First-principles data

[DFT-r2SCAN] Pb3HgS4 (space group P1): mean atomic volume = 26.4 Å^3/atom
[DFT-PBEsol] PbZrN2 (space group R-3m): mean atomic volume = 14.5 Å^3/atom
[GFN1-xTB (tight binding)] Ge2Si11C (space group Imm2): mean atomic volume = 20.4 Å^3/atom
[PET-OMat-S (machine-learned potential)] In5GaAl2Sb8 (space group Cm), under biaxial strain of +3% in the (001) plane: mean atomic volume = 27.6 Å^3/atom